{"formula": "AlVNb2O8", "sg": "Cm, monoclinic", "case": "FM", "xc": "TM", "magnetic moment per atom [μ_B/atom]": 0.2}
{"formula": "Co3Mn2Ru2Ni", "sg": "P-4m2", "xc": "PBEsol+DMFT", "largest long-lived d-shell local moment in the paramagnetic state [μ_B]": 2.066, "maximum instantaneous local moment of a d shell [μ_B]": 2.761}
{"formula": "SrRuTeO6", "sg": "P312, trigonal", "case": "-2.25% (0001) biaxial strain", "xc": "PBEsol+DMFT", "calculated bandgap energy [eV]": 0.6}
{"formula": "GeSi2", "sg": "P-3m1, trigonal", "case": "+2.4% (0001) biaxial strain", "xc": "r2SCAN0", "calculated minimum direct energy gap [eV]": 1.599}
{"formula": "NbAl6", "sg": "C2/m, monoclinic", "xc": "DFT-PBEsol", "density of states within about 0.2 eV of the Fermi energy [states/eV per atom]": 0.486}
{"formula": "Nb3Si2", "sg": "P4/mbm, tetragonal", "xc": "SG4", "V/N [Å3/atom]": 16}
{"formula": "Ti2Ta5", "sg": "I4/mmm, tetragonal", "xc": "PET-OMAD-S (machine-learned potential)", "C44 [GPa]": 22.98, "Poisson's ratio (Voigt–Reuss–Hill average)": 0.422, "longitudinal acoustic velocity (polycrystalline average) [km s⁻¹]": 3.638, "isotropic aggregate VS [km s⁻¹]": 1.335, "Debye temperature ΘD from the average sound velocity [K]": 174.6}
{"formula": "RbNiO6I", "sg": "P312, trigonal", "xc": "hybrid DFT (HSE06)", "calculated minimum direct energy gap [eV]": 3.235}